Simulation summary

According to r2SCAN molecular dynamics, a knocked-on silicon atom in trisilicon tetranitride (β-Si3N4 structure, bonded to 4 N, 182-atom cell at 0 K, kicked along [0.18 -0.36 0.18 -1], 49° from pointing at a bonded neighbour, on a line that passes 0.8 Å from the Si atom 4.1 Å ahead) has a maximum PKA displacement at a recoil energy of 11.9 eV of 1.39 Å, a maximum PKA displacement at a recoil energy of 14.3 eV of 1.67 Å, a maximum PKA displacement at a recoil energy of 17.2 eV of 2.01 Å, a maximum PKA displacement at a recoil energy of 20.6 eV of 2.33 Å, a maximum PKA displacement at a recoil energy of 24.8 eV of 2.60 Å and a maximum PKA displacement at a recoil energy of 29.7 eV of 2.81 Å.

According to r2SCAN molecular dynamics, a recoiling O atom in Al2O3 (corundum structure, bonded to 4 Al, 190-atom cell at 0 K, kicked about 3° off [-1010], 48° from pointing at a bonded neighbour, on a line that passes 0.1 Å from the O atom 2.5 Å ahead) has a maximum PKA displacement at a recoil energy of 11.9 eV of 1.09 Å, a maximum PKA displacement at a recoil energy of 17.2 eV of 1.40 Å, a maximum PKA displacement at a recoil energy of 20.6 eV of 1.71 Å, a maximum PKA displacement at a recoil energy of 22.6 eV of 2.43 Å and a maximum PKA displacement at a recoil energy of 24.8 eV of 2.69 Å.

At the r2SCAN molecular dynamics level, a knocked-on silicon atom in elemental silicon [Fd-3m, #227] (PKA coordinated by 4 Si, 144-atom supercell, 0 K, recoil direction [0.78 0.26 1], 25° from the direction to a bonded neighbor, impact parameter 0.9 Å with the Si atom 3.7 Å ahead) shows a maximum PKA displacement at a recoil energy of 6.91 eV of 1.09 Å, a maximum PKA displacement at a recoil energy of 8.29 eV of 1.36 Å, a maximum PKA displacement at a recoil energy of 9.95 eV of 1.83 Å, a maximum PKA displacement at a recoil energy of 11.9 eV of 2.26 Å, a maximum PKA displacement at a recoil energy of 14.3 eV of 2.59 Å and a maximum PKA displacement at a recoil energy of 17.2 eV of 2.84 Å.

According to r2SCAN molecular dynamics, a knocked-on silicon atom in carborundum [P63mc, #186] (4H phase, 192-atom simulation cell at 0 K, primary knock-on atom at one of the nonequivalent lattice sites with 4 carbon neighbours, launched roughly 3° from [10-10] and 17° from head-on with a bonded atom, its line of flight missing the carbon atom 1.8 Å ahead by 0.5 Å) has a maximum PKA displacement at a recoil energy of 29.7 eV of 1.94 Å.